Calculated properties

crystal	case	method	remark	result
Ti6 cluster on Pt(111)	most stable horizontal arrangement	r²SCAN+rVV10	-	shortest intracluster Ti–Ti distance 3.08 angstrom; nearest-neighbour distance to surface Pt 2.32 angstrom; Bader charge transfer from the cluster to the support (positive when the cluster loses electrons) 6.82 e; Hirshfeld net spin population N↑ − N↓ of the cluster 5.8 Bohr magnetons; adhesion energy relative to the free cluster frozen in its supported geometry (positive = bound) 29.10 eV
cluster of 3 titanium atoms on the otherwise adsorbate-free (110) face of rutile TiO2	most stable horizontal arrangement	r²SCAN+rVV10	the flat form may be barely stable, or a saddle; depends on the slab's thickness	shortest intracluster Ti–Ti distance 2.93 angstrom; nearest-neighbour distance to surface O 1.79 angstrom; Bader charge transfer from the cluster to the support (positive when the cluster loses electrons) 3.91 e; Hirshfeld net spin population N↑ − N↓ of the cluster 1.1 Bohr magnetons; adhesion energy relative to the free cluster frozen in its supported geometry (positive = bound) 12.52 eV